DFT results

Compound & Symmetry & Case & Functional & Directionally averaged hole effective mass (harmonic mean) [m0] \\
\hline
CF3I & Cmce & P = 1 GPa & rVV10 & 1.401 \\